DFT results

Compound  Space group  Case  Theory  Remark  Result  experiment
GeN4Si2  No. 122  C dopant on a N site, 1 out of 16  PBE  -  net spin magnetic moment per cell 1 μB; largest on-site spin moment 0.387 μB  -
AlGaO3 (11-20)  No. 161  9.9-Å-thick slab  LDA  -  EA 5.35 eV  -
NbWS2Se2  P-6m2  neutral S-on-Se antisite, 24-atom cell, from the pure elements  PET-MAD-S 1.6 (machine-learned potential)  doubtful: it includes the strain energy of another functional's geometry  defect formation enthalpy ΔH_f -0.57 eV  -
ZrTa2C3  Immm  (001) surface, 14.5 Å film  PBE  -  electron work function 4.23 eV  -
Al5As3P2 (11-20)  No. 160  4.0-Å-thick slab  HSE06  -  EA 3.46 eV  -
F6K2MgZn  No. 225  neutral Mg antisite on the K site, 30-atom simulation cell  PBE  doubtful  net spin magnetic moment per cell 0.125 μB; largest on-site spin moment 0.010 μB  -
Bi2InSbTe6  -  2D sheet  r2SCAN  doubtful  EA 4.52 eV  -
gamma-CuI  F-43m  Te substituting for I, 1 in 16  PBE  -  lattice parameter along the a axis 6.101 Å; avg. dopant–NN distance (4 neighbors) 2.502 Å; per-atom volume change ΔV/V_0 -0.429 %  -
In2SeTe  No. 186  2D sheet, 2-layer  HSE06  doubtful  valence band maximum below the vacuum level 5.51 eV  -
CdP2Sn  No. 160  Sb dopant on a Cd site, 1 out of 7  PBEsol  -  ΔE_sub 1.07 eV  -
SnGeSTe  R3m  neutral Te vacancy, 28-atom cell, from the pure elements  PBEsol  -  defect formation enthalpy ΔH_f 1.94 eV  -
Ir3Se5Te  No. 8  -  r2SCAN  -  mass per unit volume 9.911 g/cc; average nearest-neighbor distance 2.499 Å; lattice parameter along the a axis 18.84 Å; b-axis length 3.809 Å; lattice parameter c 5.134 Å; β (conventional cell) 91.39 deg  -
YNbO4  P2/c  (001) surface, 10.5 Å film  rVV10  doubtful: it includes the strain energy of another functional's geometry  surface energy per unit area 1.08 J m⁻²  -
CdSe2Zn (11-20)  No. 160  10.3-Å-thick slab  PBEsol  -  surface energy per unit area 0.33 J m⁻²  -
HfSe4Ta  No. 187  I dopant on a Se site (next to 3 Hf), 1 out of 16  r²SCAN+rVV10  -  electronic DOS in a window of about ±0.4 eV centered on the Fermi energy 0.499 states/eV per atom  -
Au3CoCu2Sn6 (10-10)  No. 164  7.2-Å-thick slab  PBEsol  -  average nearest-neighbor distance 2.619 Å; slab thickness between the outermost nuclei 6.291 Å; closest atom–atom distance 2.480 Å  -
CoNiSi4  -  (11-20)-oriented slab, ~9 Å thick ({110} of the parent cubic lattice), outermost Co replaced by Ru  PBE  -  electronic DOS in a window of about ±0.2 eV centered on the Fermi energy 0.381 states/eV per atom  -
In6P5As  P1  Si substituting for P (site 4 of 5), 1 in 10  MS2  -  theoretical widest band gap in the vicinity of the Fermi level 0.282 eV; theoretical gap between the highest occupied and lowest unoccupied levels 0.000 eV  -
tavorite FeHLiO5P  -  -  optB88-vdW+U  not the ground state  largest on-site spin moment 4.354 μB  -
Ru (110)  No. 225  13.2-Å-thick slab  PBE  -  electron work function 4.09 eV  Ru (P63/mmc): work function 4.5 eV
CNNbTa  No. 156  neutral Nb-site vacancy, 36 atoms per supercell, pure elements as reference  PBEsol  -  defect formation enthalpy ΔH_f 4.60 eV  -
Hg4S2SeTe  No. 8  -  PBEsol  -  theoretical energy band gap 0.00 eV  -
GaIn6O12Sc  No. 146  -  PBEsol  -  volume 12.2 Å³/atom  -
wurtzite AlN (11-20)  No. 186  9.4-Å-thick slab  PBEsol  -  valence band maximum below the vacuum level 5.90 eV  AlN (P63mc): ionisation energy 9.5 eV (air-exposed epitaxial film, unchanged after sputter and anneal, synchrotron ARUPS)